Calculated properties

K$_2$(NO$_3$)I (space group R3m, #160)
functional: BSE on r2SCAN
O K-edge XLD: 7.207 Mb
Bethe-Salpeter exciton binding energy E$_b$ of the first O 1s absorption peak: 5.5 eV

K3(NO2)2I (space group C2/m), element: O
functional: BSE on r2SCAN
O K-edge XLD: 8.912 Mb

(NO2)ClF6 (space group Cmmm)
functional: BSE on r2SCAN
O K-edge XLD: 11.645 Mb
Bethe-Salpeter exciton binding energy E$_b$ of the first O 1s absorption peak: 7.4 eV

H$_3$AsO$_3$ (space group R3, #146)
functional: BSE on r2SCAN
O K-edge XLD: 2.8 Mb
Bethe-Salpeter exciton binding energy E$_b$ of the first O 1s absorption peak: 3.2 eV

H3BO3 (space group R-3)
functional: BSE on r2SCAN
O K-edge XLD: 4.876 Mb
Bethe-Salpeter exciton binding energy E$_b$ of the first O 1s absorption peak: 2.4 eV